Simulation summary

vanadium disilicide/silicon (111) metal-semiconductor junction, with interfacial P by r2SCAN -> energy per unit interface area 1.70 J m⁻²
ScGa/germanium (110) metal-semiconductor junction by r2SCAN -> energy per unit interface area -0.37 J m⁻²
tetragonal silver aluminum telluride (101) on top of cubic ThNiSn (110) by r²SCAN+rVV10 with HSE06 band edges -> ΔE$_v$ (AgAlTe$_2$ relative to ThNiSn) -0.85 eV, ΔE$_c$ (AgAlTe$_2$ relative to ThNiSn) 0.88 eV
tetragonal MnPd (110) on rhombohedral gallium germanium telluride (0001) by r²SCAN+rVV10 (remark: this method failed a lab check: work of separation) -> work of interfacial separation 0.93 J m⁻²
a-Ge$_{0.6}$Al$_{0.4}$O$_{1.8}$/silicon by r2SCAN (remark: a learned potential made the glass; this method failed its lab check) -> insulator density 3.219 g/cm3, high-frequency dielectric constant of the insulator 2.498
Na(110) on WB(110) (α-MoB structure) by r²SCAN+rVV10 -> work of separation (WoS) 1.42 J m⁻², W$_{ad}$ (capped at 2γ_metal) 0.53 J m⁻², angle of contact 0 deg, interface spacing 2.21 Å
tetragonal Nb$_5$Se$_4$ (100) on tetragonal copper indium sulfide (101) by r²SCAN+rVV10 -> minimum distance across the interface d$_{min}$ 2.49 Å, interfacial dipole -1.27 eV
orthorhombic dinickel silicide (100) on cubic boron arsenide (110) by r²SCAN+rVV10 -> minimum distance across the interface d$_{min}$ 1.88 Å, interfacial dipole -0.54 eV
Cd(0001) on Al2O3(01−12) (corundum structure) by r²SCAN+rVV10 -> interface spacing 2.67 Å
diplatinum silicide/silicon (110) metal-semiconductor junction, with interfacial Be by r2SCAN -> energy per unit interface area 0.48 J m⁻²
C2/m TaSb2(001) on P21/m PbTi3O7(100) by r²SCAN+rVV10 (remark: this method failed a lab check: work of separation) -> work of interfacial separation 1.68 J m⁻²
monolayer MoS2 on In(001) by r²SCAN+rVV10 -> unrelaxed interfacial cleavage energy 0.427 J m⁻², interface distance d 3.104 Å, contact work function 4.083 eV, vacuum level shift on adding the 2D layer 0.517 eV